First-principles data

* LiBi (space group P4/mmm): r2SCAN phonon-limited resistivity at 300 K along the best direction in r2SCAN 9.84 μΩ cm, ratio of the highest to the lowest resistivity by direction in r2SCAN 2.64, phonon-limited resistivity at 77 K by Ziman's formula in r2SCAN 2.76 μΩ cm, rise of the phonon-limited resistivity with temperature at 300 K in r2SCAN 0.34 % per K, Drude lifetime of the electrons at 300 K in r2SCAN 5.2 fs, plasma energy in r2SCAN 8.69 eV